1. amorphous Zr0.5La0.29Hf0.21OxNy (N/(N+O) = 0.44): r²SCAN with HSE06's shift (remark: a learned potential made the glass) computed Tauc optical gap 3.03 eV, index of refraction (n) for 633 nm light 2.465
2. amorphous Ta53Pb24Bi23 oxide: r²SCAN with HSE06's shift (remark: a learned potential made the glass) computed Tauc optical gap 3.95 eV, index of refraction (n) for 633 nm light 2.240
3. amorphous Ta52Bi30Nb18 oxide: r²SCAN with HSE06's shift (remark: a learned potential made the glass) computed Tauc optical gap 4.18 eV, index of refraction (n) for 633 nm light 2.165
4. amorphous La0.68Ta0.27Hf0.05O1.795: r²SCAN with HSE06's shift (remark: a learned potential made the glass) computed Tauc optical gap 5.15 eV, index of refraction (n) for 633 nm light 2.068